When MnPb (P213) is calculated with rev-vdW-DF2, the cell volume per atom is 20.0 A^3/atom.
We ran r2SCAN meta-GGA on HfTiVN₃ (P3m1) (4 GPa) and found that its cell volume per atom is 9.8 A^3/atom.
When Li2NbBiO6 (R3) is calculated with DFT (PBE), the cell volume per atom is 12.3 A^3/atom.
When V₃W (Fm3̄m) is calculated with SevenNet-0 (machine-learned potential), the cell volume per atom is 14.1 A^3/atom.